Computed values

Within r2SCAN, a (100)-oriented InMnF3 surface (Ama2, No. 40) (6.1 Å slab) (remark: not the ground state) is found to have an E_vac − E_CBM of 2.66 eV.
Within r2SCAN+D3(BJ)-ATM, a (100)-oriented α-V2O5 surface (8.8 Å slab) (remark: doubtful: the cell isn't fully relaxed) is found to have an E_vac − E_CBM of 5.67 eV. In experiments on V2O5 (Pmmn), the electron affinity is 6.46 eV.
a (11-20)-oriented InGaAl3Sb5 surface (R3m, No. 160) (6.6 Å slab) was studied in SCAN+rVV10, where its E_vac − E_CBM equals 4.78 eV.
a (001)-oriented YAgS2 surface (P-421m, No. 113) (8.2 Å slab) was studied in HISS, where its E_vac − E_CBM equals 3.01 eV.
a (100)-oriented Cd5STe4 surface (I-4m2, No. 119) (6.8 Å slab) was studied in HSE12s, where its E_vac − E_CBM equals 3.78 eV.
a (100)-oriented NaLi2AgI4 surface (I-42m, No. 121) (16.5 Å slab) was studied in PBEsol, where its E_vac − E_CBM equals 3.48 eV.
a (010)-oriented In3P2As surface (Cc, No. 9) (18.9 Å slab) was studied in HSE06, where its E_vac − E_CBM equals 4.02 eV.
The (001) surface of TiGeO4 (P21/c) (7.4 Å film) was studied in AM05, where its E_vac − E_CBM equals 4.56 eV.
a (11-20)-oriented SrZnO2 surface (R-3m, No. 166) (5.7 Å slab) was studied in vdW-DF-cx, where its E_vac − E_CBM equals 1.73 eV.
A sheet of Ge2PtSe2Te2 (C2/m, No. 12) (2L) was studied in rVV10, where its E_vac − E_CBM equals 5.27 eV.
A (100) film of TaAsO5 (about 10 Å thick (on the ordered crystal's own axes), with S for the outermost O) was studied in sX-LDA, where its E_vac − E_CBM equals 4.98 eV.
Within mBEEF, a sheet of Li2PdI6 (P-31m, No. 162) (2L) is found to have an E_vac − E_CBM of 5.45 eV.
Within PBEsol, a (100)-oriented K2CdGeSe4 surface (I-42m, No. 121) (7.9 Å slab) is found to have an E_vac − E_CBM of 3.63 eV.
a (11-20)-oriented In4AlN2As3 surface (R3m, No. 160) (7.8 Å slab) was studied in r2SCAN+rVV10, where its E_vac − E_CBM equals 4.55 eV.
a (010)-oriented TiWO5 surface (Cm, No. 8) (7.6 Å slab) was studied in HSE06, where its E_vac − E_CBM equals 4.24 eV.
a (10-10)-oriented KYTe2 surface (R-3m, No. 166) (7.7 Å slab) was studied in PBEsol, where its E_vac − E_CBM equals 4.06 eV.
The (001) surface of GdBiO4 (P21/c) (7.7 Å film) was studied in PBEsol, where its E_vac − E_CBM equals 5.44 eV.
Within HSE06, a (10-10)-oriented Cs4RbCuSb2 surface (R-3m, No. 166) (9.1 Å slab) is found to have an E_vac − E_CBM of 1.34 eV.
Within PBEsol, a (001)-oriented SnZnGe2O6 surface (C2/c, No. 15) (10.6 Å slab) is found to have an E_vac − E_CBM of 3.46 eV.
a (100)-oriented In5AsSb4 surface (Imm2, No. 44) (9.1 Å slab) was studied in PBEsol, where its E_vac − E_CBM equals 3.87 eV.
a (111)-oriented Rb2ReI6 surface (Fm-3m, No. 225) (13.0 Å slab) was studied in PBEsol (remark: not the ground state), where its E_vac − E_CBM equals 4.57 eV.
Within HSE06, a (010)-oriented HgZnS2 surface (Pna21, No. 33) (4.0 Å slab) is found to have an E_vac − E_CBM of 3.52 eV.
Within LDA, a (110)-oriented Cs2RbFeF6 surface (Fm-3m, No. 225) (6.5 Å slab) is found to have an E_vac − E_CBM of 3.43 eV.
a (11-20)-oriented Na4HgP2 surface (R-3m, No. 166) (12.4 Å slab) was studied in PBEsol, where its E_vac − E_CBM equals 2.92 eV.
Within sX-LDA, a sheet of In4S3Se3 (Pm, No. 6) (1L) (remark: doubtful) is found to have an E_vac − E_CBM of 4.60 eV.
Within HSE06, a (11-20)-oriented LiBaAlF6 surface (P312, No. 149) (7.7 Å slab) is found to have an E_vac − E_CBM of 1.34 eV.
a (100)-oriented WVO4 surface (Pmn21, No. 31) (5.6 Å slab) was studied in r2SCAN+rVV10, where its E_vac − E_CBM equals 4.02 eV.
Within PBEsol, the (110) surface of MgCuP (F-43m) (10.2 Å film) is found to have an E_vac − E_CBM of 3.51 eV.
Within MS-B86bl, a (100)-oriented PbO2 surface (Pnma, No. 62) (4.1 Å slab) is found to have an E_vac − E_CBM of 6.58 eV.
A sheet of WMoTe3Se was studied in r2SCAN (remark: doubtful), where its E_vac − E_CBM equals 3.71 eV.
Within HSE03, the (10-10) surface of MgHfN2 (R-3m) (3.7 Å film) is found to have an E_vac − E_CBM of 2.94 eV.
Within HSE12s, a sheet of RhClI2 (C2/m) (2 layers) is found to have an E_vac − E_CBM of 4.21 eV.